First-principles data

CsSbO5H4 (P-1, No. 2); DFT-HSE06 (remark: without LO-TO splitting); highest zone-center phonon 3724 cm-1
SiIBr (Pnma, No. 62); r2SCAN+D4 (remark: without LO-TO splitting); highest zone-center phonon 520 cm-1